Computed values

Formula & Symmetry & System & Functional & Remark & Result \\
\hline
rhombohedral potassium yttrium nickel oxide KYNi6O8 & #148 & - & PBE+U & - & average volume per atom 12 Å^3/atom \\
tetragonal Ti2FeAuCo2Al2 & #115 & +1.5% biaxial strain parallel to (001) & DFT-PBEsol & - & strain component in the direction normal to (001) -1.861 % \\
orthorhombic C2Cl4N3P & #63 & under 0.5 GPa & HSE06+D3 & doubtful & electron effective mass 3.85 m_e \\
tetragonal intermetallic Co4CuAl3 & #99 & - & PET-OMat-S (machine-learned potential) & - & average volume per atom 12 Å^3/atom \\
rhombohedral magnesium lanthanum tantalum oxide Mg2LaTaO6 & #148 & - & DFT-PBEsol & - & median optical transition energy 7.842 eV \\
monoclinic zinc cadmium vanadium nitride ZnCdVN3 & #8 & - & SevenNet-0+D3(BJ) (machine-learned potential) & - & lowest optical phonon frequency at Γ (imaginary shown as negative) 43.57 cm⁻¹ \\
ZrRuFeSn & F-43m & - & DFT-HSE06 & - & calculated band gap 1.3 eV \\
orthorhombic iron nickel selenide FeNiSe2 & #58 & - & vdW-DF2 & - & net spin moment 0.5 μB/atom \\
tetragonal intermetallic Fe2NiAl3 & #123 & - & DFT-r2SCAN & - & N(E) within ~0.2 eV of E_F 0.716 states/eV per atom; near-E_F spin polarization -65.47 %; largest on-site spin moment 0.584 μ_B \\
cubic CsPo & #216 & - & r²SCAN+SOC & - & N(E) within ~0.2 eV of E_F 3.704 states/eV per atom; average v_F 0.340 10⁵ m/s \\
orthorhombic ordered Si0.5Ge0.375Sn0.125 & #38 & under 4 GPa & optB88-vdW & - & average volume per atom 22 Å^3/atom \\
Kr & P63/mmc & at 8 GPa & rev-vdW-DF2 & - & enthalpy relative to the fcc phase -0.21 meV per atom \\
rhombohedral calcium bismuth titanium oxide CaBi2TiO6 & #146 & - & SevenNet-0 (machine-learned potential) & - & G_H 29.13 GPa; isotropic Young's modulus in the Voigt–Reuss–Hill (VRH) scheme 77.09 GPa; elastic constant C11 147.7 GPa; elastic constant C12 94.43 GPa; elastic constant C13 34.74 GPa; elastic constant C33 85.65 GPa \\
H6SeSBr2 & R3m & -0.5% biaxial strain in the (0001) plane & DFT (LDA) & - & direction-averaged hole mass m_h (harmonic mean) 0.772 m_e \\
cubic intermetallic Mo7Al & #225 & - & PET-OMat-S (machine-learned potential) & - & enthalpy of formation 0.2 eV per atom \\
TaWN2 & Imm2 & - & DFT-PBEsol & - & average volume per atom 10 Å^3/atom \\
rhombohedral In6AlAs5Sb2 & #160 & - & DFT-PBEsol & - & average volume per atom 29 Å^3/atom \\
rhombohedral Sb2AsTe & #166 & - & DFT-r2SCAN & - & ρ 6.687 g/cm^3; avg. NN distance r_NN 2.976 Å; lattice parameter a 4.230 Å; unit cell dimension c 21.45 Å; mean Sb-site bond distance (CN = 6) 3.030 Å \\
tetragonal B2PAs & #122 & - & PET-MAD-S 1.6 (machine-learned potential) & - & bulk modulus 149 GPa \\
ScAg5As & P4/mmm & - & SCAN+rVV10 & - & enthalpy of formation 0.0 eV per atom \\
tetragonal strontium zirconium palladium antimonide Sr2ZrPd3Sb4 & #115 & - & DFT-PBEsol & - & bulk modulus 83 GPa \\
MoGa2 & P6222 & -0.75% biaxial strain in the (0001) plane & DFT-r2SCAN & - & strain component in the direction normal to (0001) 0.251 % \\
Ni2In-type Mn2Sn & - & ISPIN = 1 & r²SCAN-L & - & N(E) within ~0.4 eV of E_F 2.229 states/eV per atom \\
orthorhombic intermetallic RhNi3Ag2 & #38 & - & DFT-HSE06 & - & average volume per atom 14 Å^3/atom \\